triclinic Li2HgSiS3Se [#1]
functional: vdW-DF-C09
remark: doubtful: it includes the strain energy of another functional's geometry
ΔE relative to the Cm ordered structure (67% unlike pairs): 4.366 meV/atom

Li2HgSiSSe3 [P1], P1 order with 67% unlike pairs
functional: DFT-PBEsol
ΔE relative to the Cm ordered structure (67% unlike pairs): -0.716 meV/atom